Calculated properties

G0W0 from r2SCAN run on Ni2ScSbO6 [R3] finished: minimum direct quasiparticle gap within a single spin channel (G_0W_0, r²SCAN starting point) = 3.94 eV, CBM spin splitting (G0W0, r²SCAN starting point) = 0.00 eV, G0W0 quasiparticle band gap (r2SCAN starting point) = 3.92 eV, exchange splitting of the valence band maximum from G₀W₀ on top of r²SCAN = 0.00 eV